Crystal & Theory & Shortest bond from adsorbate Si to surface W [Å] & Shortest bond from adsorbate H to surface W [Å] & Longest C-Si bond length within the adsorbate [Å] & Si-H bond length within the adsorbate [Å] \\
\hline
SiH$_{2}$(CH$_{3}$)$_{2}$(ads) on W(110) & rev-vdW-DF2 & 2.60 & 1.81 & 1.91 & 1.75 \\